Simulation summary

## Ta2Nb4Au3C3 [C2/c]
r²SCAN results
Bader volume averaged over Ta sites: 13.0 Å^3
Bader volume averaged over Nb sites: 12.9 Å^3
Bader volume averaged over Au sites: 22.5 Å^3
Bader volume averaged over C sites: 11.2 Å^3

## U3ZnRb2S8 [R3m, rhombohedral]
r²SCAN+rVV10 results
Bader volume averaged over Rb sites: 29.2 Å^3
Bader volume averaged over Zn sites: 15.9 Å^3
Bader volume averaged over U sites: 19.8 Å^3
Bader volume averaged over S sites: 33.6 Å^3

## Ti6CSb2 [I4/mmm, tetragonal]
r²SCAN results
Bader volume averaged over Ti sites: 12.4 Å^3
Bader volume averaged over C sites: 13.6 Å^3
Bader volume averaged over Sb sites: 28.9 Å^3

## YBa2Se3 [C2/m, monoclinic]
r²SCAN+rVV10 results
Bader volume averaged over Ba sites: 28.0 Å^3
Bader volume averaged over Y sites: 16.7 Å^3
Bader volume averaged over Se sites: 37.5 Å^3